Calculated properties

| Crystal | Symmetry | Case | Method | Remark | Result |
|---|---|---|---|---|---|
| GaInO₄Zn | P2/m | pair made of an oxygen self-interstitial and a hafnium dopant on an indium site, Ga and Zn ordered in rows, charge 0, spin 1/2, on the In site with 6 O at a mean 2.19 Å, about Cs symmetry, nucleus: In with 6 O at 2.08 to 2.31 Å, 2.08 Å from the atom with the most spin, mean of 2 alike | r2SCAN on HSE06 geometries | this charge is never the stable one; the isotropic part lacks core polarization | indium-115 isotropic HFC constant -98.6 MHz; anisotropic ¹¹⁵In hyperfine interaction constant b (A∥ = a + 2b) -1.35 MHz |
| Al substituting for Sc at the coincidence interface of Al3Sc(111) with two sheets of graphene | - | one antisite atom per 0.87 nm², matched at 3:16 surface cells, rotated by 30°, graphene strained by 1.8% and 1.8% | rev-vdW-DF2 | the same calculation in r2SCAN missed its lab check; an idealized interface, with no sites tried inside the graphene | antisite-induced change in W_sep per atom, Rice–Wang thermodynamic model, antisite on the Al₃Sc fracture surface (negative if embrittling) 0.04 eV |
| gas-phase ion-pair formation e⁻ + MoO2(Me-amd) → MoO2⁻ + Me-amd⁺ (rearranged) + e⁻ | - | Me-amd: N,N'-dimethylacetamidinato | PBE0-D3(BJ)//ωB97X-D3(BJ) | not checked against measurements | 0 K thermochemical threshold energy 11.16 eV |
| amorphous Si₃N₄ with 4.3 NH₂ and 4.3 NH per 100 Å² versus amorphous SiO₂ with 4.1 OH per 100 Å² | - | initial uptake of HfCl4 after the inhibitor acetic acid (100 Pa; a full layer wherever it stays), precursor at 10 Pa | transition-state theory on ωB97M-V//r2SCAN+rVV10 (no better than guessing on published processes) | r2SCAN+rVV10 missed its lab check on sticking probabilities; first steps on ideal surfaces, not a film's selectivity; one patch of a glass that a learned potential made; the limits are for a further step that takes 1 s or no time; the slab has a lower form; this approach missed its lab check on selectivity; uptake on Si3N4 may be too high; uptake on SiO2 may be too low | lower bound on log₁₀(r_Si₃N₄/r_SiO₂) at 150 °C 0.0; lower bound on log₁₀(r_Si₃N₄/r_SiO₂) at 250 °C 0.0; upper limit of the common logarithm of the ratio of the uptake rate on Si₃N₄ to that on SiO₂ at 150 °C 1.8; upper limit of the common logarithm of the ratio of the uptake rate on Si₃N₄ to that on SiO₂ at 250 °C 2.3 |
| gas-phase reaction Al(vinyl)Cl2 → AlHCl2 + C2H2 | - | - | r2SCAN-D4//PBE0-D3(BJ) | not checked against measurements; the saddle lies below the separated products | ΔH‡_298K for a single step 197.4 kJ mol⁻¹ |
| α-cristobalite SiO₂(101) surface with 4.9 single silanol groups per nm² | - | band of the antisymmetric Si-H stretch of SiH2 bonded to I and O (one mode per cell) at the reacting site after the step O-H* + SiH2I2 → O-SiH2I* + HI, 1.6 nm² cell | r2SCAN+rVV10 | such values missed their lab check in r2SCAN+rVV10; the product may have lower forms | harmonic wavenumber 2279 1/cm; anharmonic wavenumber ν̃_anh (Morse approximation) 2201 1/cm; harmonic vibrational frequency upon H-to-D isotopic substitution 1650 1/cm |
| clean TiN(100) | - | reaction benzaldehyde → C7H6O* (in which its C bonds to the surface's N), 1.16 nm² cell, gas at 10 Pa | transition-state theory on optB88-vdW//r2SCAN+rVV10 | r2SCAN+rVV10 missed its lab check on sticking probabilities; the product can fall back, so it assumes a further step that takes 1 s | log10 of the net rate per site in s⁻¹ at 150 °C, ignoring competing reactions -10.6; log10 of the net rate per site in s⁻¹ at 250 °C, ignoring competing reactions -8.5; log10 of the net rate per site in s⁻¹ at 350 °C, ignoring competing reactions -7.2; log10 of the net rate per site in s⁻¹ at 450 °C, ignoring competing reactions -7.0 |
| near-interface Si dangling bond with three Si back-bonds at HfO₂/Si(001) | - | 0.7 Å into the Si from interface 2, the lower (001) face of Si against HfO2, total charge 0, reaction: Si• + H2 → Si-H + H | r2SCAN + harmonic transition-state theory | one path at one site in one model; the released atom ends up bonded, not free; only H's modes are counted; no tunnelling; the same calculation in HSE06 missed its lab check | forward kinetic isotope effect, kH/kD, at 125 °C 3.7; forward kinetic isotope effect, kH/kD, at 400 °C 2.6; reverse-rate isotope ratio, H over D, at T = 125 °C 2.7; reverse-rate isotope ratio, H over D, at T = 400 °C 1.9 |
| Rh/S/Rh sandwich with fcc (111) leads and an S coverage of 7.1 atoms/nm² | - | listed from the bottom up, close-packed rows parallel, the two leads twinned | r²SCAN | an idealized interface | average Bader charge of S atoms in the interlayer -0.36 e; shortest S–Rh interatomic distance 2.28 Å |
| the gas-phase reaction HfCp(OtBu)3 → HfCp(OtBu)2 + OtBu | - | - | ωB97M-V//PBE0-D3(BJ) | not checked against measurements | reaction enthalpy for bond cleavage at 298 K 478.3 kJ mol⁻¹; reaction Gibbs free energy at 298 K and 1 bar 419 kJ mol⁻¹; reaction Gibbs free energy at 500 K and 1 bar 377 kJ mol⁻¹; reaction Gibbs free energy at 700 K and 1 bar 334 kJ mol⁻¹ |
| sodium–platinum neutral-atom pair in isolation | - | lowest electronic state found, classical scattering by the repulsive part of the potential, by centre-of-mass energy | scalar-relativistic ωB97M-V | not checked against measurements | momentum-transfer cross section at 100 eV 3.65 Å²; momentum-transfer cross section at 300 eV 2.23 Å²; momentum-transfer cross section at 1000 eV 1.15 Å²; momentum-transfer cross section at 3000 eV 0.575 Å² |
| strontium–rhodium neutral-atom pair in isolation | - | lowest electronic state found, spin-unrestricted | scalar-relativistic r2SCAN | - | net number of unpaired electrons at 1.4 Å 1; net number of unpaired electrons at 1.5 Å 1; net number of unpaired electrons at 1.6 Å 1; net number of unpaired electrons at 1.8 Å 1; net number of unpaired electrons at 2 Å 1; net number of unpaired electrons at 2.2 Å 1 |
| Si₃N₄(0001) (β phase) covered by NH₂ at 6.0 per nm² and NH at 6.0 per nm² | - | etch step (*N)2(*NH)Si(NH2) + HF(g) + NH3(g) → (*N)(*NH)SiF(NH2) + *NH + NH3(g) (HF breaking the Si-N back bond (to *N), with NH3 as the proton's relay), 1.50 nm² cell | RPBE//r2SCAN+rVV10 | r2SCAN+rVV10 missed its lab check on barriers | activation energy from the adsorbed state 2.03 eV; apparent activation barrier relative to the separated reactants 1.37 eV |
| surface-hydroxylated m-HfO₂(1̄11) (2.3 OH_t and 2.3 OH_br per nm²) | - | C atom (in C7H9Ru; bonded to 2 H and 2 C) of the adsorbed product of the step O-H* + Ru(EtCp)2 → O-Ru(EtCp)* + EtCpH, coverage 0.76 per nm² | r2SCAN+rVV10 | the product may have lower forms | shortest C–H bond length 1.09 Å; distance from C to its farthest bonded H neighbor 1.10 Å; shortest C-C bond distance 1.50 Å; d_max(C–C) 1.52 Å; vertical position with respect to the top non-H surface atom prior to adsorption 2.6 Å |
| gas-phase dissociative ionization e⁻ + Si(OMe)3(O2CH) → Si(OMe)2(O2CH) + OCH3⁺ (rearranged) + 2 e⁻ | - | - | B2GP-PLYP-D3(BJ)//ωB97X-D3(BJ) | not checked against measurements | 0 K thermochemical threshold energy 12.23 eV |
| cyclo-C(CCH₂)CHCH(O)CHCH adsorption structure on Ru(101̄1) | - | - | r2SCAN+rVV10//rev-vdW-DF2 | the same calculation in rev-vdW-DF2 missed its lab check | reaction energy to form it from the gases CH₄, H₂O and H₂ 6.27 eV |
| beta-Ga₂O₃ | C2/m | nitrogen in an interstitial position, in its lowest form at each charge | r²SCAN | the supercell may bias an open shell's anisotropy; not checked against measurements | P_min (q = 0), lowest principal value of the elastic dipole tensor Pij (P > 0 for expansion) 6.7 eV; middle principal value of the elastic dipole tensor Pij at q = 0 (positive = expands the crystal) 11.2 eV; maximum eigenvalue of the elastic dipole tensor Pij for q = 0 (positive = expansive) 19.1 eV |
| GaP | - | zinc in an interstitial position, charge +2, no free-carrier scattering | PBEsol (partly with r2SCAN force constants) + T-matrix and Boltzmann transport | the same calculation in r2SCAN missed its lab check on dopants that give free carriers; the defect's scattering is probably a little low | lattice heat conductivity for 1 × 10¹⁷ defects per cubic centimetre at room temperature 96.4 W m-1 K-1; κ_lat(300 K) at a defect concentration of 1×10¹⁸ cm⁻³ 92.1 W m-1 K-1; lattice heat conductivity for 1 × 10¹⁹ defects per cubic centimeter at room temperature 71.0 W m-1 K-1; phononic thermal conductivity at room temperature with 1 × 10²⁰ defects per cubic centimeter 37.3 W m-1 K-1; lattice part of the thermal conductivity at room temperature with 1 × 10²¹ defects per cm³ 16.1 W m-1 K-1 |
| the gas-phase reaction Al(CH3O)Cl2 → Al(CH3O)Cl + Cl | - | - | rev-vdW-DF2//PBE0-D3(BJ) | not checked against measurements | molar reaction enthalpy at 298 K 467.6 kJ mol⁻¹ |
| amorphous Al₂O₃ surface with an OH density of 7.2 nm⁻² | - | HfCl4 adsorbed on a full inhibitor layer of acetic acid (bound by AcOH + OH* → C2H3O2* + H2O; 5.4 per nm²), 1.11 nm² cell | r2SCAN+rVV10 | not checked against measurements; includes a rearrangement of the surface; one patch of a glass that a learned potential made; the reference layer relaxed to a lower form; the slab has a lower form | energy change on adsorption of the intact molecule (negative if bound) -1.88 eV |
| Mg and Zr co-doped wurtzite AlN (8.33% and 8.33% of cation sites, respectively) | - | (0001) film at 0% biaxial strain, one quasi-random Al40Mg4Zr4N48 cell | r²SCAN | not checked against measurements | cell parameter a 3.178 Å; cell parameter c 5.012 Å |
| GaN | - | cerium dopant on a gallium site | r2SCAN with HSE06 band edges | less sure for a partly filled d or f shell; the host's gap may be too narrow; not checked against measurements | (0/+) donor level above the valence band 2.29 eV; donor ionization energy (0/+) 0.92 eV |
| one Mg atom adsorbed on Si(111) with each topmost Si atom capped by a single H | - | unreacted with the surface | r2SCAN+rVV10 | this method missed its lab check | energy released on adsorbing a free atom from vacuum (positive if exothermic) 0.11 eV |
| gas-phase reaction Ru(CO)4(thf) → Ru(CO)4 + THF | - | thf: tetrahydrofuran | ωB97M-V//PBE0-D3(BJ) | this method missed its lab check | reaction enthalpy for bond cleavage at 298 K 63.3 kJ mol⁻¹; reaction Gibbs free energy at 298 K and 1 bar 14 kJ mol⁻¹; reaction Gibbs free energy at 500 K and 1 bar -22 kJ mol⁻¹; reaction Gibbs free energy at 700 K and 1 bar -58 kJ mol⁻¹ |